First-principles data

Task: estimate the transition-state theory on optB88-vdW//r2SCAN+rVV10 (no better than guessing on published processes) result for the initial uptake of dicarbonyl(cyclopentadienyl)(ethyl)ruthenium with no inhibitor on bare Ru(0001) versus methylated amorphous SiO₂ (a model of SiOCH), with 2.8 Si-CH₃ and 1.4 OH per nm² (p_precursor = 10 Pa) (remark: r2SCAN+rVV10 missed its lab check on sticking probabilities; first steps on ideal surfaces, not a film's selectivity; one patch of a glass that a learned potential made; the slab may have a lower form; this approach missed its lab check on selectivity; uptake on Ru(0001) may be too high).
Answer: decadic logarithm of the uptake rate ratio r(Ru(0001))/r(SiOCH) at 150 °C 11.5, decadic logarithm of the uptake rate ratio r(Ru(0001))/r(SiOCH) at 250 °C 9.4 and decadic logarithm of the uptake rate ratio r(Ru(0001))/r(SiOCH) at 350 °C 8.1